Calculations on a surface Si atom (bonded to 3 Si, and to Si of the adsorbate; 0.2 Å below the adsorbate-free surface's top heavy atom) beside the adsorbed product of the step SiMe3Cl → SiMe3* + Cl* on bare Si(100) in the p(2×2) buckled-dimer reconstruction (adsorbed at an areal density of 0.85/nm²) with r²SCAN+rVV10 (remark: the product may have lower forms) yield a length of the shortest silicon–silicon bond of 2.36 Å, a longest Si–Si bond length of 2.41 Å and a bond length from surface Si to adsorbate Si of 2.35 Å.